{"compound": "L12 Cu3Al", "space_group": "Pm-3m, cubic", "method": "r2SCAN", "atomic volume [Å^3/atom]": 12.1}
{"compound": "Heusler HfPd2Sn", "method": "optB86b-vdW", "atomic volume [Å^3/atom]": 17.6}
{"compound": "orthorhombic Li3Sc3Ag3Al2Ga", "space_group": "Imm2, orthorhombic", "system": "biaxially strained by +0.5% in the (001) plane", "method": "r2SCAN", "length of lattice vector a [Å]": 4.577, "cell length b [Å]": 13.73, "c-axis lattice parameter [Å]": 6.409, "crystal density [g/cm^3]": 4.970, "average nearest-neighbor distance [Å]": 2.774, "shortest Ga–X distance (X in the first shell) [Å]": 2.769}
{"compound": "tetragonal BaSrCa2Li intermetallic", "space_group": "P4/mmm, tetragonal", "method": "r2SCAN", "ρλ product along [001] [10⁻¹⁶ Ω m²]": 21.18}
{"compound": "orthorhombic LaBiAl2O6 (lanthanum bismuth aluminum oxide)", "space_group": "Imm2, orthorhombic", "system": "ε_[100] = +3%, uniaxial", "method": "SevenNet-0 (machine-learned potential)", "remark": "without LO-TO splitting", "highest phonon wavenumber at q = 0 (without LO–TO splitting) [cm-1]": 714}
{"compound": "rhombohedral In4Al3PAs6", "space_group": "R3m, rhombohedral", "method": "MACE-MPA-0 (machine-learned potential)", "atomic volume [Å^3/atom]": 26.3}
{"compound": "tetragonal Ac4Se3SBr4", "space_group": "I-42m, tetragonal", "method": "PBEsol", "static εr": 13.1}
{"compound": "stannite copper cobalt tin sulfide", "method": "r2SCAN", "remark": "not the ground state; without LO-TO splitting", "highest phonon wavenumber at q = 0 (without LO–TO splitting) [cm-1]": 343}